DFT results

We ran r2SCAN meta-GGA on an As vacancy near the interface of In0.5Ga0.5As strained in-plane to the InP(001) lattice (6.6 Å into the In0.5Ga0.5As from interface 1, at a site bonded to 2 Ga + 2 In, Fermi level at the VBM of In0.5Ga0.5As, against grey As) (remark: one site in one model; not converged with the cell's size; not checked against measurements) and found that its formation energy of the -1 charge state is 3.27 eV.
We ran RPBE//rev-vdW-DF2 on NH2NH adsorbed on Rh(211) precovered with 1.7 acac per nm² (1.78 nm² cell, acac: acetylacetonate) (remark: the same calculation in rev-vdW-DF2 missed its lab check on clean surfaces) and found that its E_form using NH3 gas and H2 gas as references is 1.57 eV.
When C2 adsorbed on (110)-oriented, Al/Co-terminated CoAl after prior adsorption of 6.6 AlCl per nm² (A = 0.91 nm²) is calculated with rev-vdW-DF2 (remark: this method missed its lab check on clean surfaces), the E_form using CH4 gas and H2 gas as references is 3.62 eV.
We ran rev-vdW-DF2 on CH2 adsorbed on Co/Si-terminated CoSi2(110) (remark: this method missed its lab check) and found that its E_form using CH4 gas and H2 gas as references is 0.38 eV.
We ran rev-vdW-DF2 on CH3C(CH)O/Pt(111) (remark: this method missed its lab check) and found that its formation energy relative to CH4(g), H2O(g) and H2(g) is 2.70 eV.
We ran RPBE//rev-vdW-DF2 on SiH2CH3 adsorbed on Ni-terminated δ-Ni2Si(100) (axes b < a < c) precovered with 22.9 Ni per nm² (A = 1.05 nm²) (remark: the same calculation in rev-vdW-DF2 missed its lab check on clean surfaces) and found that its formation energy relative to CH4(g), SiH4(g) and H2(g) is -1.34 eV and its ΔE_ads relative to the clean surface (positive = weaker adsorption) is -0.40 eV.
We ran optB88-vdW//rev-vdW-DF2 on SiH3 on O-precovered Ru(10-15) (8.9 O/nm²) (A = 1.35 nm²) (remark: the same calculation in rev-vdW-DF2 missed its lab check on clean surfaces; the layer rearranges into a higher form than its reference, and a lower one may exist; the search may have missed a lower arrangement of the layer) and found that its E_form using SiH4 gas and H2 gas as references is -1.63 eV.
We ran RPBE//rev-vdW-DF2 on Ir(CH2CHCHCH2)Cp adsorbed on Ir(211) precovered with 7.7 CO per nm² (1.82 nm² cell) (remark: the same calculation in rev-vdW-DF2 missed its lab check on clean surfaces) and found that its formation energy (against Ir(CH2CHCHCH2)Cp(g)) is 0.56 eV and its ΔE_ads relative to the clean surface (positive = weaker adsorption) is 2.40 eV.